the SiH<sub>2</sub>Cl<sub>2</sub>–ScSi(010) adsorption system (scandium/silicon surface termination, Miller indices in the c < a < b setting) was studied in RPBE//rev-vdW-DF2 (remark: the same calculation in rev-vdW-DF2 missed its lab check; some starts fell apart, so it may be short-lived), where its adsorption energy E<sub>ads</sub> (negative = bound) equals -1.57 eV and its E<sub>form</sub> (ref. HCl(g), SiH<sub>4</sub>(g), H<sub>2</sub>(g)) equals -2.99 eV. the dissociation step acacH(ad) → acac(ad) + H(ad) on the Ru(10-15) facet (Hacac: acetylacetone (enol), acac: acetylacetonate) was studied in harmonic transition-state theory on optB88-vdW//rev-vdW-DF2 (remark: the same calculation in rev-vdW-DF2 missed its lab check on barriers), where its decadic logarithm of the forward rate coefficient in s⁻¹ at 200 °C equals 7.9, its decadic logarithm of the forward rate coefficient in s⁻¹ at 300 °C equals 8.8, its decadic logarithm of the forward rate coefficient in s⁻¹ at 400 °C equals 9.4, its log10 k<sub>b</sub> (s⁻¹ per site, unit coverages) at 300 °C equals 1.9 and its log10 γ at 300 °C, γ = reaction probability per gas-surface collision equals 0.0. Within transition-state theory on rev-vdW-DF2//r²SCAN+rVV10, the etch step F2(g) → F (on a further Si) + F (on its neighbour Ge and a further Si), with the surface's Ge-Si parted (the first reaction of F2 near the Si-Ge dimer bond of (*Ge)2(*GeF)SiF; Ge in place of three of the site's Si neighbours) on Si(100)-(2×1), with one F on each dimer atom (1.18 nm² cell) (remark: r2SCAN+rVV10 missed its lab check on barriers; another bond may react more easily) is found to have a common logarithm of the reaction frequency per free site in s⁻¹ at 25 °C, gas supplied at 1 Torr of 3.9, a common logarithm of the reaction frequency per free site in s⁻¹ at 250 °C, gas supplied at 1 Torr of 3.6 and a common logarithm of the reaction frequency per free site in s⁻¹ at 600 °C, gas supplied at 1 Torr of 3.7. a Si dangling bond (backed by three Si) near the interface of SiO2 on Si(001) (0.7 Å into the Si from interface 2, total charge 0, reaction: Si• + H2 → Si-H + H) was studied in r²SCAN+rVV10 (remark: one path at one site in one model; the released atom ends up bonded, not free; an end point may not be fully relaxed; more than one step, with one saddle converged; the same calculation in HSE06 missed its lab check), where its forward barrier height equals 1.18 eV and its reverse activation energy equals 1.07 eV. Within r²SCAN+rVV10 on rev-vdW-DF2 geometries, an ordered monolayer of the phosphonic acid C2H7O3P (R-PO(OH)2 → RPO3H* + H*, R = ethyl, H* on a surface anion) on bare monoclinic HfO2(-111) (4.58 molecules per nm², 2 per cell) (remark: not checked against measurements; a proton has passed between the heads, so the equation gives their average form) is found to have an average reaction energy per adsorbate (uncoated surface and gas as reference, negative = favourable) of -3.17 eV. Within r²SCAN+rVV10//rev-vdW-DF2, the surface reaction Rh(acac)3(ads) → Rh(acac)2(ads) + acac(ads) on Rh(111) at an initial O coverage of 5.1 nm⁻² (1.57 nm² cell, acac: acetylacetonate) (remark: the same calculation in rev-vdW-DF2 missed its lab check on clean surfaces' barriers; the energy of spin polarization is rev-vdW-DF2's; DFT didn't follow the whole path; the slab's lower magnetic state isn't used; the clean surface's value is doubtful) is found to have an E<sub>TS</sub>(covered) − E<sub>TS</sub>(clean), both relative to the gas phase of 1.22 eV. Within r²SCAN+rVV10//rev-vdW-DF2, Al/Sc-terminated Al<sub>3</sub>Sc(111) with adsorbed CHNH (remark: the same calculation in rev-vdW-DF2 missed its lab check) is found to have an E<sub>form</sub> (ref. CH<sub>4</sub>(g), NH<sub>3</sub>(g), H<sub>2</sub>(g)) of 1.03 eV. The (4 3 -1) surface of RuAl (space group Pm-3m) (unreconstructed, vicinal to (110)) was studied in r²SCAN+rVV10 on rescaled PBEsol geometries (remark: not checked against measurements; run without spin, though a magnetic state lies lower), where its surface energy σ equals 2.94 J m-2. A Zn atom (bonded to 3 O; to 4 O without the defect; 2.94 Å from the defect) at interstitial H (charge -1; as a hydroxyl; nearest metals Ga at 2.3 Å, Zn at 2.6 Å, In at 2.8 Å, In at 2.8 Å and Zn at 2.9 Å) in low-density amorphous InGaZnO<sub>4</sub> (5.53 g/cm³) was studied in HSE06 on r²SCAN geometries (remark: such values missed their lab check; a learned potential made the glass; it may ionize in a larger cell; metals trap two of the electrons, and in HSE06 such forms are almost never as stable as charge +1; includes a lasting rearrangement of the glass), where its ⁶⁷Zn C_Q equals 59.1 MHz. Within ωB97X-D3(BJ), gas-phase silyl group transfer between In(CH<sub>3</sub>)<sub>3</sub> and SiH<sub>4</sub> producing In(SiH<sub>3</sub>)(CH<sub>3</sub>)<sub>2</sub> and CH<sub>4</sub> is found to have an In–C bond distance (reacting bond, first reactant) of 2.15 angstrom, a Mayer bond order of the reacting In-C bond in the first reactant of 1.03, a Hirshfeld atomic charge on indium in reactant 1 of 0.60 e, a reacting H-Si bond distance in reactant 2 of 1.48 angstrom and a MBO(H–Si) for the reacting bond in the second reactant of 0.96. Br⁻ production by DEA to gas-phase CH<sub>2</sub>Br<sub>2</sub> with CH<sub>2</sub>Br as the neutral fragment was studied in B2GP-PLYP-D3(BJ)//ωB97X-D3(BJ) (remark: not checked against measurements), where its E<sub>th</sub> (thermochemical, 0 K) equals -0.55 eV. A fluorine interstitial in fcc Au (most stable configuration on the diffusion path) was studied in RPBE (remark: the same calculation in PBEsol missed its lab check), where its isotropic elastic dipole (positive for lattice expansion) equals 16.0 eV.